Simulation summary

Ti8Si [I4/mmm, #139] | r²SCAN | C_abs/V of a small sphere in water (400–700 nm): 14 μm²/μm³ | C_abs/V of a small sphere in water (700–1350 nm): 5.0 μm²/μm³
Na3La2US6 [C2/m, #12] | r²SCAN | cell volume per atom: 25.1 Å³ per atom
CaBi2O6 [P-31m] | r²SCAN | average Bader volume per Ca atom: 12.7 Å³ | average Bader volume per Bi atom: 12.7 Å³ | average Bader volume per O atom: 15.7 Å³
La6Zn5Al [Cmmm, #65] | r²SCAN | ε1 at 633 nm: -4.2 | ε2 at 633 nm: 21
ScAl3N4 [Cm, #8] | r²SCAN | avg. Bader charge (Sc): 1.87 e | avg. Bader charge (Al): 2.48 e | avg. Bader charge (N): -2.32 e
Eu3GdO4Cl4 [Pmm2, #25] | r²SCAN | total magnetic moment per atom: 2.08 μB/atom
Pd4AuTe [Cmmm, #65] | r²SCAN | calculated fundamental gap including spin–orbit effects: 0.00 eV
Ca2CuIn3 [Cm, #8] | r²SCAN | Im ε_inter at ħω = 3 eV: 11 | Im ε_inter at ħω = 5 eV: 4.7
NaMg2In2Cl7 [C2/m, #12] | r2SCAN+rVV10 shifted to the HSE06 gap | refractive index extrapolated to infinite wavelength: 1.88 | ε∞: 3.52 | refractive index at a wavelength of 589 nm: 1.94 | birefringence Δn at long wavelengths: 0.014 | Δn at 589 nm: 0.017 | Abbe value: 21
Rh3Ir7 [C2/m, #12] | r²SCAN | calculated fundamental gap including spin–orbit effects: 0.00 eV
C8H8N2O3 [P-1, #2] | r2SCAN with spin–orbit coupling | r2SCAN-calculated gap including spin-orbit effects: 3.21 eV
PbMgHgF6 [P-31c, #163] | r²SCAN | E_above_hull: 55 meV per atom | cohesive energy of the solid: 3.76 eV per atom | ρ_calc: 6.44 g cm⁻³ | formation energy with SOC: -2.568 eV per atom
ZrFe4Zn8 [I4/mmm, #139] | r²SCAN | ħω_p (intraband, unscreened): 2.98 eV | first (lowest) plasmon energy: 14.15 eV | solar-weighted absorptance of an optically thick sample: 43 % | visible light transmittance of a 10 nm film: 22 % | hyperbolic spectral bandwidth Δ(ħω): 0.00 eV | mean imaginary dielectric constant ε₂ due to interband transitions at wavelengths of 800 to 2500 nm: 36
Rb2TlInBr4 [P2/m, #10] | r2SCAN+rVV10 | minimum In–Br interatomic distance: 3.32 angstrom | minimum Tl–Br interatomic distance: 3.33 angstrom | minimum Rb–Br interatomic distance: 3.39 angstrom
Ba4PbF10 [I4/mmm, #139] | r²SCAN | Vzz at the Pb nucleus: 4.05 ×10²¹ V/m² | Pb-site field-gradient asymmetry parameter: 0.00
Rh2VSi [Cmcm, #63] | r²SCAN | Vzz at the Si nucleus: 3.84 ×10²¹ V/m² | Si-site field-gradient asymmetry parameter: 0.45